DFT (PBEsol) predicts that Nb$_3$Co$_2$Al$_3$ [#189] has a magnetization M of 0.2 Bohr magnetons per atom.